| compound | case | functional | remark | result |
|---|---|---|---|---|
| gas-phase abstraction Ni(tmeda)Cl2 + H → Ni(tmeda)Cl + HCl | tmeda: tetramethylethylenediamine | r2SCAN-D4//ωB97X-D3(BJ) | the same calculation in ωB97M-V missed its lab check on activation energies; the saddle lies below the separated products | activation enthalpy at 298 K relative to the separated reactants on the doublet surface -89.6 kJ mol⁻¹ |
| gas-phase reaction TaCl4(NHEt) → TaCl4(NH2) + C2H4 | - | ωB97M-V//PBE0-D3(BJ) | not checked against measurements | enthalpy of activation, ΔH‡, at T = 298 K for one step 273.4 kJ mol⁻¹; one-step free-energy barrier, ΔG‡, at T = 298 K and p = 1 bar 271 kJ mol⁻¹; one-step free-energy barrier, ΔG‡, at T = 500 K and p = 1 bar 268 kJ mol⁻¹; one-step free-energy barrier, ΔG‡, at T = 700 K and p = 1 bar 265 kJ mol⁻¹ |
| gas-phase addition pathway from Nb((CH3)3CN)(N(CH3)2)3 + H2O to Nb((CH3)3CNH)(N(CH3)2)3(OH) | - | PBE0-D3(BJ)//ωB97X-D3(BJ) | not checked against measurements | enthalpy of activation at 298 K (singlet pathway, from separated reactants) 23.6 kJ mol⁻¹ |
| gas-phase reaction Ta((CH3)3CN)(N(CH3)2)3 → Ta((CH3)3CN)(CH3NCH2)(N(CH3)2) + HN(CH3)2 | - | optB88-vdW//PBE0-D3(BJ) | the same calculation in ωB97M-V missed its lab check on main-group barriers; the saddle lies below the separated products | ΔH‡ at 298 K for one step 149.6 kJ mol⁻¹ |